DFT results

free-standing (11-20) film of hexagonal La2O3, space group P-3m1, 8 cation layers thick, orientation given for a 3.9 × 3.9 × 6.1 Å bulk cell, each surface carrying 2 adsorbed H2O per 41 Å² by r2SCAN+rVV10 (remark: not checked against measurements) -> energy relative to bulk h-phase (P-3m1) and molecular H2O at 0 K -8.1 meV per cation